(0001) face of alpha-quartz SiO₂ bearing 9.7 geminal silanols per square nanometer, etch step (*O)2SiF2 + ClF3(g) → (*O)SiF3 + *OClF2 (ClF3 breaking the Si-O back bond), 1.44 nm² surface cell by RPBE//r2SCAN+rVV10 (remark: r2SCAN+rVV10 missed its lab check on barriers; a lower path may exist) → activation barrier (from the adsorbed state) 2.18 eV, transition-state energy (relative to the separated reactants) 2.07 eV, reverse barrier 0.46 eV, overall barrier (largest rise from any state to a later one) 2.18 eV
otherwise clean InAs(001)-β2(2×4), reaction AsH3(g) + CH3* → AsH2* + CH4(g) (exchange with a surface group; the molecule's H atom bonds to the surface group's C atom, and the rest of the molecule stays on the surface) at a surface In atom at the trench's edge, a neighbouring As bears H, 2.96 nm² cell by rev-vdW-DF2//r2SCAN+rVV10 (remark: not checked against measurements) → activation barrier (from the adsorbed state) 1.00 eV, transition-state energy (relative to the separated reactants) 0.57 eV, reverse barrier (from the adsorbed products) 1.48 eV, overall barrier (largest rise from any state to a later one, desorption included) 1.00 eV
Si(111), with one Cl on each top Si atom, etch step (*Si)3SiCl + Br(g) → (*Si)2SiBrCl + *Si• (Br• breaking the Si-Si back bond), 1.15 nm² cell by RPBE//r2SCAN+rVV10 (remark: r2SCAN+rVV10 missed its lab check on barriers; semilocal DFT tends to lower or remove radicals' barriers) → activation barrier (from the adsorbed state) 1.48 eV, reverse barrier 0.16 eV
β-Si₃N₄(0001) with a mixed termination of 6.0 NH₂ nm⁻² and 6.0 NH nm⁻², etch step (*N)2(*NH)ZrF + HF(g) + H2O(g) → (*N)2ZrF2···*NH2 + H2O(g) (HF adding across the Zr-N back bond (to *NH), with H2O as the proton's relay; Zr in place of the reacting Si atom; the site also has a dative bond to *NH), 1.50 nm² surface cell by RPBE//r2SCAN+rVV10 (remark: r2SCAN+rVV10 missed its lab check on barriers; a proton is already shared or passed in the adsorbed state) → activation barrier (from the adsorbed state) 0.87 eV
Si₀.₅Ge₀.₅(100)-(2×1), with one Cl on each dimer atom, etch step (*Ge)GeCl3 + *Ge-Cl → *Ge + *Ge + GeCl4(g) (GeCl4 leaving, with a neighbour's Cl; once the site has reacted with 2 Cl2), initial bond lengths of one Ge at the site: Ge–Cl 2.17, 2.17 and 2.18 Å, Ge–Ge 2.57 Å, 1.22 nm² surface cell by rev-vdW-DF2//r2SCAN+rVV10 (remark: r2SCAN+rVV10 missed its lab check on barriers; a lower path may exist; includes the strain of a crowded layer; one random arrangement of the alloy) → activation barrier (from an intermediate) 0.73 eV, reverse barrier (from the adsorbed products) 0.82 eV
Ge(110) surface with each topmost Ge atom bonded to one H atom, etch step (*Ge)(*GeH)2Ge(OH) + H2O(g) → (*Ge)(*GeH)Ge(OH)2 + *GeH2 (H2O breaking the Ge-Ge chain bond), 1.36 nm² surface cell by HSE06-D3(BJ)//r2SCAN+rVV10 with a ωB97M-V cluster correction (remark: r2SCAN+rVV10 missed its lab check on barriers) → activation barrier (from the adsorbed state) 2.25 eV, transition-state energy (relative to the separated reactants) 1.90 eV, reverse barrier 1.06 eV
hydrogenated amorphous silicon (a-Si:H) containing 10% hydrogen (H₁₂Si₁₀₈ supercell), reaction Si-H + HBr → Si-Br + H2 of one molecule with one Si-H bond, attack on Si at one representative 1.5 Å bond, its nearest-neighbour distances being 1.50 Å to H and 2.38, 2.39 and 2.41 Å to Si, with the outgoing H attached to 1 Si by r2SCAN on r2SCAN+rVV10 geometries (remark: barely checked against measurements; a learned potential made the glass; probably about 0.2 eV too low, to judge by coupled cluster on molecules) → activation barrier (from the molecule's lowest state beside the bond) 0.18 eV
LiF(100), ligand transfer F* + SiCl2(CH3)2 → Cl* + SiFCl(CH3)2, which hands Cl to a top Li atom (originally bonded to 5 F), 1.18 nm² cell by rev-vdW-DF2//r2SCAN+rVV10 (remark: r2SCAN+rVV10 missed its lab check on barriers; a lower path may exist) → activation barrier (from the adsorbed state) 0.91 eV, transition-state energy (relative to the separated reactants) 0.60 eV, reverse barrier (from an intermediate) 0.24 eV